DFT results

Q: What does r2SCAN give for the orthorhombic Cu₂In (001) surface [Cmcm] (8.5 Å thick)?
A: The E_vac − E_F is 4.5 eV.

Q: What does AM05 give for the (010) surface of Ti2Cu3Al [Cmmm] (12.7 Å film)?
A: The E_vac − E_F is 3.3 eV.

Task: estimate the PBEsol result for the tetragonal TiV₃ (100) surface [P4/nmm] (8.9 Å thick).
Answer: E_vac − E_F 3.7 eV

Task: estimate the HSE06 result for the tetragonal ScNi₂B₂C (100) surface [I4/mmm] (10.0 Å thick).
Answer: E_vac − E_F 4.3 eV

Task: estimate the r2SCAN result for the tetragonal Co₄Ni (110) surface [I4/m] (3.9 Å thick).
Answer: E_vac − E_F 4.3 eV

Task: estimate the HSE06 result for the tetragonal Zr₂Ge (100) surface [I4/mmm] (5.8 Å thick).
Answer: E_vac − E_F 3.4 eV

Q: What does optB86b-vdW give for the tetragonal TaRh₂ (101) surface [I4₁/amd] (7.6 Å thick)?
A: The E_vac − E_F is 4.5 eV.

Q: What does r2SCAN+SOC give for the hexagonal V₄N₂PAs (112̄0) surface [P6̄m2] (7.5 Å thick)?
A: The E_vac − E_F is 4.7 eV.